* intermediate in the aqueous cleavage of the Si-C bond of SiF3-C6H5 (a cluster model of a low-k film, as made or after a plasma) by acid hydrolysis with H3O⁺, 3 further explicit waters, etchant at 1 mol/L, associative path; at this point: adduct: ωB97M-V/SMD//B3LYP-D4 Si(central)–C(leaving) Wiberg index 0.74, net atomic charge of the silicon centre from intrinsic atomic orbitals 1.95 e, leaving C atom charge (IAO) -0.45 e, Wiberg bond order (WBO) of the new silicon–oxygen bond 0.34
* first transition state in the aqueous cleavage of the Si-C bond of SiF3-CH2OH (a cluster model of a low-k film, as made or after a plasma) by OH⁻, 3 further explicit waters, etchant at 1 mol/L, associative path; at this point: Si-O forms and H transfer: ωB97M-V/SMD//B3LYP-D4 Si(central)–C(leaving) Wiberg index 0.83, net atomic charge of the silicon centre from intrinsic atomic orbitals 1.94 e, leaving C atom charge (IAO) -0.47 e, forming-bond Si–O Wiberg index 0.10
* first transition state in the aqueous cleavage of the Si-C bond of Si(OH)3-CH2F (a cluster model of a low-k film, as made or after a plasma) by OH⁻, 3 further explicit waters, etchant at 1 mol/L, associative path; at this point: Si-O forms: ωB97M-V/SMD//B3LYP-D4 Si(central)–C(leaving) Wiberg index 0.72, net atomic charge of the silicon centre from intrinsic atomic orbitals 1.79 e, leaving C atom charge (IAO) -0.39 e, forming-bond Si–O Wiberg index 0.20